formula  space group  method  conduction-band effective mass 2° off the bc-plane normal [m_0]  electron effective mass along b [m_0]  conduction-band effective mass at 2° from the c axis [m_0]
CsIBr4  C2/c  r²SCAN+rVV10  1.4  3.6  9.7